First-principles data

According to r2SCAN meta-GGA, Sn<sub>3</sub>PbGe<sub>4</sub>Si<sub>4</sub> (space group P1, No. 1) has an average distance from Pb to its 4 nearest neighbors of 2.725 angstrom.
At the r2SCAN meta-GGA level, CuPbGeAs<sub>3</sub> (space group P1, No. 1) shows an average distance from Pb to its 4 nearest neighbors of 2.743 angstrom.
According to r2SCAN meta-GGA, SnPb<sub>3</sub>Ge<sub>4</sub>Si<sub>4</sub> (space group P1, No. 1) has an average distance from Pb to its 4 nearest neighbors of 2.752 angstrom.